Computed values

Those unreacted O-H bonds that were held in place (5 per cell) around the step O-H* + Ru(EtCp)(dmpd) → O-Ru(dmpd)* + EtCpH (dmpd = 2,4-dimethylpentadienyl) on α-cristobalite SiO2(101) with 4.9 single silanols per nm² (1.6 nm² cell) was studied in finite-field PBEsol (remark: not checked against measurements; each bond is taken as a local mode), where its total IR int. of their str. modes (before step, out-of-plane E-field) equals 35 km/mol.